{"compound": "Si–O bond cleavage in Si(OSiH3)(OH)F-OSiH3 (a cluster model of SiO2) by H3PO4 together with H3O⁺ in aqueous solution", "system": "associative route in 1 M pre-associated etchant with 3 extra explicit solvent waters", "method": "PBE0-D3(BJ)/SMD//B3LYP-D4", "remark": "this method missed its lab check; in ωB97M-V/SMD it lies below a neighboring minimum, so is no barrier from that side", "ΔG(TS3, Si–O cleavage) vs. separated reactants at 25 °C [kJ/mol]": 67.8}
{"compound": "Hf(NMe2)4 adsorbed on bare Re(0001)", "system": "coverage 0.95 per nm², intact", "method": "r²SCAN+rVV10", "remark": "this method missed its lab check", "E_ads (negative for stable adsorption) [eV]": -3.95}